AlRu2Ti [Fm-3m], fixed TiNi2Al cell by PBE => mean density of states in a window of roughly ±0.2 eV centred on E_F 0.827 states/eV per atom, average v_F 3.578 10⁵ m/s
spinel CdGa2O4 [Fd-3m] by LDA (remark: doubtful: it includes the strain energy of another functional's geometry) => formation energy per atom -1.9 eV per atom [measured: formation enthalpy -1355 kJ/mol (298 K)]
PdCoSe2 [R-3m], -2.4% biaxial strain in the (0001) plane by PBEsol => mean density of states in a window of roughly ±0.2 eV centred on E_F 0.796 states/eV per atom, average v_F 2.659 10⁵ m/s, strain energy per atom 6.924 meV/atom, average of the two in-plane principal stresses (tension taken as positive) -2.849 GPa
rutile-type ZrO2 [P42/mnm] by MACE-MPA-0 (machine-learned potential) => formation energy per atom -3.5 eV per atom [measured: ZrO2 (phase not stated): formation enthalpy -1096.7 kJ/mol]
Co12NbTa2W [I4/mmm], +1.6% (001) biaxial strain, out-of-plane dimension fixed by PET-OMAD-S (machine-learned potential) => strain energy per atom 10.32 meV/atom, average of the two in-plane principal stresses (tension taken as positive) 8.934 GPa
AlBNSb [Pmm2] by rev-vdW-DF2 => volume 16 Å³ per atom
AlFe2HfSb [P4mm], fixed HfFe2InSb cell by PBE => mean nearest-neighbor separation 2.686 angstrom, Al-site bond length averaged over the 9 nearest neighbours 2.778 angstrom
AlC4SiTa6 [P-6m2] by PET-OMat-S (machine-learned potential) => softest optical mode frequency at q = 0 (negative if unstable) 52.83 cm-1
N2ScY [P4/mmm] by HSE06 => calculated bandgap 1.0 eV
Ruddlesden-Popper O4SnSr2 [I4/mmm] by PBEsol => effective mass of electrons 0.35 m0
hexagonal diamond Si [P6_3/mmc], ε_biax = -1.5% in the (0001) plane by GW (G₀W₀@LDA) => calculated direct band gap 1.883 eV [measured: unstrained Si (Fd-3m): smallest direct gap 3.37 eV (0 K, at Gamma point)]
Cu3Fe [P4/mmm], +2.4% (001) biaxial strain, out-of-plane dimension fixed by PBEsol => mean nearest-neighbor separation 2.558 angstrom, d_min(Fe–first shell) 2.558 angstrom, first-shell Fe bond distance (max.) 2.579 angstrom